Calculated properties

[ωB97M-V//ωB97X-D3(BJ)] gas-phase ion-pair formation e⁻ + ZrF3(NMe2) → ZrF3⁻ + NMe2⁺ (rearranged) + e⁻ (remark: not checked against measurements): thermodynamic threshold (T = 0 K) = 8.59 eV
[PBE0-D3(BJ)//ωB97X-D3(BJ)] the gas-phase ion-pair formation e⁻ + YCl2(NMe2) → YCl2⁻ + NMe2⁺ (rearranged) + e⁻ (remark: not checked against measurements): thermodynamic threshold (T = 0 K) = 8.20 eV